Calculated properties

DFT (r2SCAN) predicts that Pd3Tl2Se2 [R-3m] has an electron-phonon resistivity at 300 K along the direction of highest conductivity of 77.82 micro-ohm cm, a ρ$_{max}$/ρ$_{min}$ over crystal directions of 1.06, a r2SCAN electron-phonon resistivity at 77 K in the Ziman approximation of 17.41 micro-ohm cm, a r2SCAN phonon-limited TCR at 300 K of 0.343 % per K, a r2SCAN Drude scattering time τ at 300 K of 6.8 fs and an unscreened plasma frequency ω$_{p}$ from the r²SCAN functional of 3.01 eV.
DFT (r2SCAN) predicts that YCu$_{3}$Al$_{2}$ [Cmmm, #65] has an electron-phonon resistivity at 300 K along the direction of highest conductivity of 10.19 micro-ohm cm, a ρ$_{max}$/ρ$_{min}$ over crystal directions of 1.19, a r2SCAN electron-phonon resistivity at 77 K in the Ziman approximation of 1.61 micro-ohm cm, a r2SCAN phonon-limited TCR at 300 K of 0.373 % per K, a r2SCAN Drude scattering time τ at 300 K of 13.9 fs and an unscreened plasma frequency ω$_{p}$ from the r²SCAN functional of 5.58 eV.
DFT (r2SCAN) predicts that RbRu$_{2}$P$_{2}$ [I4/mmm, #139] has an electron-phonon resistivity at 300 K along the direction of highest conductivity of 16.38 micro-ohm cm, a ρ$_{max}$/ρ$_{min}$ over crystal directions of 6.18, a r2SCAN electron-phonon resistivity at 77 K in the Ziman approximation of 2.37 micro-ohm cm, a r2SCAN phonon-limited TCR at 300 K of 0.406 % per K, a r2SCAN Drude scattering time τ at 300 K of 20.0 fs and an unscreened plasma frequency ω$_{p}$ from the r²SCAN functional of 3.28 eV.
DFT (PBEsol) predicts that inverse Heusler Fe$_{2}$CoAl has an electron-phonon resistivity at 300 K along the direction of highest conductivity of 12.35 micro-ohm cm, an average phonon-limited current spin polarization of 64 %, a magnitude of the mean spin polarization P of the phonon-limited conductivity of 64 % and a highest spin polarisation of the phonon-limited conductivity along any direction of 64 %.
DFT (PBEsol) predicts that Co$_{2}$AlSi$_{3}$ [P$\bar{4}$m2, #115] has an electron-phonon resistivity at 300 K along the direction of highest conductivity of 16.20 micro-ohm cm, a ρ$_{max}$/ρ$_{min}$ over crystal directions of 1.48 and an electrical resistivity of a square nanowire 8 nm wide at 300 K of 26.0 micro-ohm cm.
DFT (PBEsol) predicts that LiIrPtGa [F$\bar{4}$3m, #216] has an electron-phonon resistivity at 300 K along the direction of highest conductivity of 2.94 micro-ohm cm, a ρ$_{max}$/ρ$_{min}$ over crystal directions of 1.00, a phonon contribution to the electrical resistivity at 77 K (Ziman formula) of 0.52 micro-ohm cm, a temperature coefficient of the phonon-limited resistivity at 300 K of 0.36 % per K, an electron mean free time in the Drude model at 300 K of 34.5 fs and a plasma frequency (PBEsol) of 6.95 eV.
DFT (PBEsol) predicts that HfAl$_{2}$ [Fd$\bar{3}$m, #227] has an electron-phonon resistivity at 300 K along the direction of highest conductivity of 27.97 micro-ohm cm, a ρ$_{max}$/ρ$_{min}$ over crystal directions of 1.00 and an electrical resistivity of a square nanowire 8 nm wide at 300 K of 80.2 micro-ohm cm.
DFT (r2SCAN) predicts that tetratin triphosphide (Sn$_{4}$P$_{3}$) [R$\bar{3}$m, #166] has an electron-phonon resistivity at 300 K along the direction of highest conductivity of 18.89 micro-ohm cm, a ρ$_{max}$/ρ$_{min}$ over crystal directions of 2.00, a r2SCAN electron-phonon resistivity at 77 K in the Ziman approximation of 3.42 micro-ohm cm, a r2SCAN phonon-limited TCR at 300 K of 0.366 % per K, a r2SCAN Drude scattering time τ at 300 K of 9.6 fs and an unscreened plasma frequency ω$_{p}$ from the r²SCAN functional of 4.73 eV.